{"compound": "Br at the Σ3 (111)[1-10] symmetric tilt grain boundary in bcc Mo", "system": "substituting on the most open Mo site, one solute atom per 0.69 nm²", "method": "DFT-r2SCAN", "remark": "this method missed its lab check", "segregation energy from a substitutional site in bulk Mo (negative if bound) [eV]": -1.45}